compound  space group  method  V/N [Å3/atom]
TiCrAlC  P-3m1  LDA  11.9